First-principles data

formula	symmetry	case	functional	remark	result	expt.
orthorhombic CoNiSi₂	Pmm2, orthorhombic	-1.5% uniaxial strain along [001]	GGA-PBEsol	-	maximum first-shell Co–neighbour separation r_max 2.879 angstrom; strain averaged over the two transverse directions 0.456 %	-
tetragonal perovskite BaTiO₃	-	on the lattice of PbTiO3	mBJ	-	calculated minimum direct energy gap 3.422 eV	unstrained BaTiO3 (tetragonal, P4mm): smallest direct gap 3.13 eV (single crystal, 298 K, from k^2 extrapolation, optical absorption edge)
tetragonal ReMnAl₂Pb₂	P4̄m2, tetragonal	-	PET-OMat-S (machine-learned potential)	-	formation energy 0.21 eV per atom	-
tetragonal ordered Sc₀.₅In₀.₅N	P4/mmm, tetragonal	-	GGA-PBE	-	lowest zone-center optical phonon frequency (negative if imaginary) 138.5 cm⁻¹	-
cubic MoRu₂Al	Fm3̄m, cubic	at 9 GPa	GGA-PBE	-	lowest zone-center optical phonon frequency (negative if imaginary) 160.8 cm⁻¹	-
monoclinic ordered Zr₀.₂₅Ti₀.₇₅Si	Pm, monoclinic	+2% biaxial strain in the (100) plane	PET-OMAD-S (machine-learned potential)	-	V/N 15.7 Å^3/atom	-
chalcopyrite MgSiP₂	-	-	GGA-PBEsol	-	electron band mass 0.34 mₑ	-
Au3In2	P-3m1	+2% biaxial strain in the (0001) plane	PBE+D3	-	DOS within ~0.2 eV of E_F 0.295 states/eV per atom	-
GaAlNSb	P-6m2	-	GGA-PBE	-	formation energy 0.78 eV per atom	-
cubic GaSe	Fm3̄m, cubic	-	r²SCAN	doubtful: it includes the strain energy of another functional's geometry	formation energy -0.42 eV per atom	GaSe (phase not stated): formation enthalpy -161.2 kJ/mol
orthorhombic Sb₂Se₃	Pnma, orthorhombic	-2.25% biaxial strain in the (100) plane	r2SCAN+D3(BJ)	-	maximum first-shell Sb–neighbour separation r_max 2.992 angstrom; lattice strain Δd/d_0 of the (100) planes 2.595 %	-
HfMoN2	P-3m1	-	LAK	doubtful: it includes the strain energy of another functional's geometry	formation energy -0.91 eV per atom	-